Computed values

formula	case	method	remark	result
Al(CH3)F2(ads) on Ru(0001)	-	detailed balance with unit sticking on r2SCAN+rVV10//rev-vdW-DF2	the same calculation in rev-vdW-DF2 missed its lab check on binding energies; some starts fell apart, so it may be short-lived	log10 of the desorption rate constant in s⁻¹ (200 °C) -1.8; log10 of the desorption rate constant in s⁻¹ (300 °C) 1.5; log10 of the desorption rate constant in s⁻¹ (400 °C) 3.7
amorphous InGaZnO_x (In/Ga/Zn molar ratio 4/2/3)	O atom (neighbours Ga at 1.90 Å (which has 4 O), Ga at 1.92 Å (4 O), In at 2.17 Å (3 O); 3.79 Å from the defect) at an O vacancy holding one H (charge 0; as H on metal; the missing O was bonded to 2 In and 1 Zn; nearest metals In at 1.8 Å, Zn at 2.0 Å, In at 2.2 Å, In at 3.5 Å and Ga at 3.5 Å)	HSE06 on r2SCAN geometries	a learned potential made the glass; it may ionize in a larger cell; this form is never the stable one in HSE06	net s spin on the atom (in its PAW sphere) 0.004 electrons; net p spin on the atom (in its PAW sphere) 0.039 electrons
a-SiO2 slab with 4.1 surface OH per nm²	(diethylamino)trimethylsilane adsorbed, supercell area of 1.45 nm²	transition-state theory on r2SCAN+rVV10	not checked against measurements; one patch of a glass that a learned potential made; the slab has a lower form	Arrhenius activation energy of molecular desorption (250 °C) 0.98 eV; log10 of the prefactor of molecular desorption in s⁻¹ (250 °C) 18.8; log10 of the rate constant of molecular desorption in s⁻¹ (150 °C) 7.2; log10 of the rate constant of molecular desorption in s⁻¹ (250 °C) 9.4; log10 of the rate constant of molecular desorption in s⁻¹ (350 °C) 10.9; log10 of the rate constant of molecular desorption in s⁻¹ (450 °C) 12.0
reaction SnOCl(g) → SnCl(g) + O(g)	-	r2SCAN-D4//ωB97X-D3(BJ)	not checked against measurements	bond dissociation energy at 0 K 3.57 eV
gas-phase DEA reaction e⁻ + InH → In + H⁻	-	PBE0-D3(BJ)//ωB97X-D3(BJ)	not checked against measurements	thermochemical threshold energy at 0 K 1.78 eV
sinoite (disilicon dinitride oxide)	antisite N on the O sublattice adjacent to an O-site vacancy, charge +2, spin 1/2, about Cs symmetry, nucleus: N with 3 Si at 1.71 to 1.73 Å, 2.67 Å from the atom with the most spin, mean of 2 alike	PBEsol on HSE06 geometries	-	isotropic ¹⁴N hyperfine coupling a 7.72 MHz; axial ¹⁴N hyperfine coupling b (A∥ = a + 2b) 4.16 MHz; quadrupole coupling eQVzz/h of ¹⁴N -1.58 MHz; net spin on the atom (in its Voronoi cell) 0.079 electrons
amorphous InGaZnO_x (In/Ga/Zn molar ratio 1/3/2)	O atom (bonded to 2 Ga and 1 Zn; 3.65 Å from the defect) (the higher in coupling of 2 such) at interstitial H (charge -1; as H on metal; nearest metals Ga at 1.6 Å, Ga at 2.4 Å, Zn at 2.4 Å, Ga at 2.8 Å and Zn at 2.9 Å)	HSE06 on r2SCAN geometries	such values missed their lab check; a learned potential made the glass; usually not the lowest form at this charge; includes a lasting rearrangement of the glass	quadrupole coupling C_Q of ¹⁷O 5.78 MHz
a-HfO2 slab with 6.7 surface OH per nm²	reaction C3H9OSi* + H* → C3H10OSi at a full inhibitor layer of hexamethyldisilazane (bound by SiMe3(NHSiMe3) + H* → SiC3H9* + SiC3H11N; 2.5 per nm²), supercell area of 1.19 nm²	transition-state theory on optB88-vdW//r2SCAN+rVV10	r2SCAN+rVV10 missed its lab check on layers' densities and losses; one patch of a glass that a learned potential made	Arrhenius activation energy of the forward reaction (250 °C) 0.65 eV; log10 of the rate constant of the forward reaction in s⁻¹ (250 °C) 6.1; Arrhenius activation energy of desorption of the gaseous product (250 °C) 1.45 eV; log10 of the rate constant of desorption of the gaseous product in s⁻¹ (250 °C) 4.5